formula & symmetry & functional & remark & highest phonon wavenumber at q = 0 (without LO–TO splitting) [1/cm] \\
\hline
GaAlP2Se8 & C2 & PBEsol & without LO-TO splitting & 441 \\